Simulation summary

Q: What does PBEsol give for Pb₃ZnSe₄ in #221 (remark: doubtful: the cell and its end members may not have kept one structure)?
A: The alloy formation enthalpy from the Fm3̄m parent compounds PbSe and ZnSe is 108.8 meV per atom.